Computed values

With DFT-PBEsol, we obtain for hexagonal WC [P-6m2] (+1.5% uniaxial strain along [11-20]) a N(E) within ~0.2 eV of E<sub>F</sub> of 0.150 states/eV per atom, an elastic strain energy of 4.041 meV/atom and a uniaxial stress σ (positive in tension) of 8.511 GPa.
With r2SCAN+SOC, we obtain for PtPdCuGa [P4mm] a N(E) within ~0.2 eV of E<sub>F</sub> of 0.269 states/eV per atom and a mean carrier speed at the Fermi energy of 8.659 10⁵ m/s.
Calculations on Sr<sub>2</sub>IrPt<sub>3</sub>In<sub>4</sub> [P-4m2] (P = 1.5 GPa) with mBEEF yield a N(E) within ~0.2 eV of E<sub>F</sub> of 0.451 states/eV per atom.
With HSEsol+SOC, we obtain for NbWMoTe<sub>6</sub> [P3m1] a N(E) within ~0.2 eV of E<sub>F</sub> of 0.271 states/eV per atom.
With DFT (LDA), we obtain for Sn<sub>2</sub>ZnSb<sub>2</sub> [P3m1] a N(E) within ~0.2 eV of E<sub>F</sub> of 0.468 states/eV per atom.
With MS-B86bl, we obtain for BaIrIn<sub>2</sub> [Cmcm] a N(E) within ~0.2 eV of E<sub>F</sub> of 0.509 states/eV per atom.
Calculations on ZrSe<sub>3</sub> [Cmcm] (P = 4.5 GPa) with revTPSS yield a N(E) within ~0.2 eV of E<sub>F</sub> of 0.110 states/eV per atom.
With AM05, we obtain for Ca3Mg3In2Ga [P-62m] (remark: doubtful) a N(E) within ~0.2 eV of E<sub>F</sub> of 0.520 states/eV per atom.
Calculations on Cu2HgSnSeS2Te [Cm] with PBEsol+D3(BJ) yield a N(E) within ~0.2 eV of E<sub>F</sub> of 0.077 states/eV per atom.
Calculations on Ca<sub>2</sub>Ir<sub>3</sub>As<sub>4</sub> [P4mm] (in the unit cell of Ca<sub>2</sub>Co<sub>3</sub>As<sub>4</sub>) with mBEEF yield a N(E) within ~0.2 eV of E<sub>F</sub> of 0.338 states/eV per atom.
With r2SCAN+rVV10, we obtain for Mn<sub>6</sub>RuPd [Pm-3] (remark: not the ground state; doubtful) a N(E) within ~0.2 eV of E<sub>F</sub> of 0.967 states/eV per atom, a DOS spin polarization near E<sub>F</sub> of -19.96 % and a maximum spin magnetic moment on a single atom of 3.715 Bohr magnetons.
With rSCAN, we obtain for α-NbPt<sub>3</sub> (+1% (100) biaxial strain) a N(E) within ~0.2 eV of E<sub>F</sub> of 0.563 states/eV per atom.
With AM05, we obtain for InLaS<sub>2</sub> [R-3m] a N(E) within ~0.2 eV of E<sub>F</sub> of 0.451 states/eV per atom and a mean carrier speed at the Fermi energy of 5.198 10⁵ m/s.
With DFT-HSE06, we obtain for Au<sub>4</sub>In<sub>3</sub>Sn<sub>3</sub> [P3m1] (remark: doubtful) a N(E) within ~0.2 eV of E<sub>F</sub> of 0.254 states/eV per atom.
Calculations on V<sub>2</sub>CoGa [Immm] (shear strain of +3.38% between the [001] and [010] directions) with DFT-r2SCAN yield a N(E) within ~0.2 eV of E<sub>F</sub> of 0.914 states/eV per atom, a mean carrier speed at the Fermi energy of 2.549 10⁵ m/s, an elastic strain energy of 4.176 meV/atom and a τ of 3.200 GPa.
With AM05, we obtain for TiMnFe4 [F-43m] (+3.38% shear strain between [001] and [110]) a N(E) within ~0.2 eV of E<sub>F</sub> of 0.864 states/eV per atom, a DOS spin polarization near E<sub>F</sub> of 17.41 % and a maximum spin magnetic moment on a single atom of 3.174 Bohr magnetons.